Calculated properties

Within PET-OMAD-S (machine-learned potential), orthorhombic ordered GaTe0.5S0.5 (Fmmm) is found to have a formation enthalpy of -0.32 eV per atom.
tetragonal Ti3Bi4O12 (initial space group Fmmm, No. 69) was studied in DFT (PBE), where its formation enthalpy equals -2.07 eV per atom.
rhombohedral ordered In0.5Ga0.5S (R3m) was studied in MACE-MPA-0+D3(BJ) (machine-learned potential) (remark: without LO-TO splitting), where its maximum zone-center phonon frequency (no LO-TO splitting) equals 322 cm^-1.
Within DFT (PBE), orthorhombic MoW2O9 (Cmmm) ((001)-plane biaxial strain: +2%, cell clamped out of plane) is found to have a calculated band-gap energy of 0.25 eV.